Simulation summary

According to HSE06, AgAlPd2 (P4/mmm, #123) has a density of states within about 0.2 eV of the Fermi energy of 0.239 states/eV per atom, an average vF of 10.29 10⁵ m/s, a Hill-averaged shear modulus GH of 49.10 GPa, a VRH Young's modulus of 131.3 GPa, an elastic tensor component C11 of 193.9 GPa and an elastic tensor component C12 of 98.08 GPa.
According to PBEsol, Cu2CdPbO2Te2 (Fmm2) (at 2 GPa) has an atomic volume of 20.0 Å3/atom.
At the r2SCAN level, ordered NaAlS1.5Se0.5 (C2, #5) shows an average of the 4 shortest interatomic distances from the Na site of 2.813 Å.
At the vdW-DF3-opt2 level, NiSbZr (P6_3mc, #186) shows a density of states within about 0.2 eV of the Fermi energy of 0.483 states/eV per atom.
According to PBEsol, ordered Mg0.25Cd0.25Zn0.5S (P-42m, #111) has a formation energy from the elements of -0.92 eV/atom.
According to rev-vdW-DF2, LaMn2P4Ru2Y (C222, #21) has a density of states within about 0.2 eV of the Fermi energy of 0.542 states/eV per atom.
According to MACE-MPA-0 (machine-learned potential), LaO6PtSb (P312, #149) (+0.8% biaxial strain in the (0001) plane) has an energy difference ΔE with respect to the unstrained lattice of 1.186 meV atom⁻¹ and an average in-plane stress (tensile positive) of 1.665 GPa.
According to HSE06, ordered Si2.5GeSn0.5C (R3m, #160) has a calculated E_gap of 0.00 eV.
At the PBEsol level, ordered Sc0.25In0.5Al0.25N (Amm2, #38) shows a Debye temperature from elastic wave velocities of 456.4 K.
At the HSE06+BSE level, Cl2CuK (R-3m, #166) (+2% biaxial strain in the (0001) plane) shows a lowest direct exciton binding energy of 2.675 eV and a lowest optically allowed excitonic transition energy of 3.724 eV.
At the PBEsol level, Mo2NiRh3 (P-6m2, #187) shows a S-wave velocity of the polycrystalline material of 3.151 km s⁻¹ and a Debye temperature from elastic wave velocities of 439.2 K.
At the PBEsol level, Ca7MgSSeTe6 (Pm, #6) shows an atomic volume of 35.4 Å3/atom.